DFT results

Q: What does DFT-r2SCAN give for monoclinic AuNa₃K₂O₄ [C2/m, No. 12]?
A: The splitting of the top two valence bands is 0.10 eV.

Task: estimate the DFT-r2SCAN result for Rh6IrCu [P4/mmm].
Answer: average Bader volume per Rh atom 13.8 Å3, average Bader volume per Ir atom 14.9 Å3 and average Bader volume per Cu atom 10.6 Å3